a (001)-oriented ordered Ge$_{0.5}$Si$_{0.5}$O$_2$ surface (space group P-42$_1$m, #113) (thickness t = 11.1 Å) was studied in PBE0@PBE, where its calculated band gap equals 3.8 eV. Within TPSS, an atomically thin sheet of HSi$_3$ (Br substitution at the outermost H sites) is found to have a calculated smallest direct gap of 1.369 eV. a (11-20)-oriented AgAu$_3$In surface (space group P3m1, #156) (thickness t = 4.6 Å) was studied in LDA, where its calculated band gap equals 0.0 eV. Within PET-MAD-S 1.6 (machine-learned potential), an antimony-on-indium substitution (next to 6 Te) in tetraindium tritelluride (space group R-3m, #166) (1 of 16 replaced) is found to have a substitution energy of 0.7 eV. A phosphorus-on-germanium substitution in GeSi$_5$ (space group P-3m1, #164) (1 of 8 replaced) was studied in PBEsol, where its substitution energy equals 0.1 eV. A neutral missing sulfur atom in MnS$_3$Sb (space group R-3, #148) (30 atoms per supercell) was studied in r²SCAN+rVV10, where its net spin moment of the cell equals 0.000 μB and its largest spin moment on one atom equals 3.469 μB. Within PBEsol, the (100) surface of LaTeF (space group P4/nmm) (10.6 Å film) is found to have a calculated smallest direct gap of 1.170 eV. Within r2SCAN, a (110)-oriented FeRu$_2$Sn surface (space group Fm-3m, #225) (thickness t = 6.5 Å) is found to have a net moment of 1.1 μB per atom. Within WC, a tantalum-on-titanium substitution (site 2 of 3) in ordered TiGe$_{0.25}$Si$_{1.75}$ (space group C2, #5) (1 of 8 replaced) (remark: doubtful: it includes the strain energy of another functional's geometry) is found to have a substitution energy of 0.2 eV. The (010) surface of Au2O3 (space group Fdd2) (13.0 Å film) was studied in PBEsol, where its calculated band gap equals 0.2 eV. A copper-on-cobalt substitution in Co$_2$NiRuSi$_8$ (space group P4/mmm, #123) (1 of 4 replaced) was studied in PET-OMat-S (machine-learned potential), where its substitution energy equals 1.3 eV. In$_9$La$_2$Mg (space group P-3m1, #164) was studied in BLYP, where its calculated band gap equals 0.0 eV. F$_6$KNiRb (space group F-43m, #216) was studied in LDA (remark: doubtful), where its hole mass (harmonic mean over directions) equals 7.997 m_e. An atomically thin sheet of indium monotelluride (space group R3m, #160) (3L) was studied in r²SCAN+D3(BJ) (remark: doubtful), where its electron affinity equals 4.1 eV. Within PBE+D3(BJ), a neutral In-on-Ga antisite (next to 1 Ga and 3 Te) in InGa3Te2Se2 (space group P3m1) (32-atom cell) is found to have a mean outward shift of the defect site's first shell of neighbours of 0.125 Å and a largest shift of a host atom of 0.192 Å. a (10-10)-oriented lanthanum yttrium oxide surface (space group R32, #155) (thickness t = 3.5 Å) was studied in HSE06@PBE, where its ionization potential equals 6.1 eV. RbGaSeTe (space group Fmmm) was studied in HSE06@PBE, where its calculated band gap equals 1.8 eV. Within PBE, a (111)-oriented slab of Cd$_3$Nb (slab thickness of about 12 Å) is found to have a work function of 4.1 eV. Al$_8$InPb$_3$ (space group P-3m1, #164) was studied in PBE, where its density of states within about 0.4 eV of the Fermi level equals 0.475 states/eV per atom. rock-salt scandium mononitride was studied in PBE, where its lattice constant a equals 4.518 Å, its density equals 4.247 g/cm³, its mean distance to the nearest neighbour equals 2.259 Å and its shortest distance between two atoms equals 2.259 Å. Measurements on ScN (Fm-3m) find a = 4.502 Å (rocksalt) and a density of 4.21 g/cm³ (cubic, theoretical (fully dense) density). A sheet of BiSbIBr5 was studied in PBEsol (remark: doubtful: the cell and its end members may not have kept one structure), where its energy of mixing from BiSbI6 and BiSbBr6 as such sheets equals 1.314 meV/atom. F substituting for O (6-fold site) in Sr2HfTiO6 (space group I4/m) (1 in 18) was studied in PBE, where its lattice constant a equals 5.680 Å, its lattice constant c equals 8.181 Å, its mean distance from the doped site to its 2 nearest neighbours equals 2.198 Å and its change in volume per atom equals 1.101 %. Within PBE, a hafnium-on-titanium substitution in ordered Zr$_{0.5}$Ti$_{0.5}$N (space group R-3m, #166) (1 of 7 replaced) (remark: doubtful) is found to have a substitution energy of -0.2 eV. Within PBE, a (100)-oriented slab of AlIn$_6$ (thickness of about 12 Å, with substitution of the outermost In by Cd) is found to have a mean distance to the nearest neighbour of 3.083 Å, a height between the outermost atoms of 9.467 Å and a distance from a replaced site to the nearest atom of the rest of the film of 2.939 Å.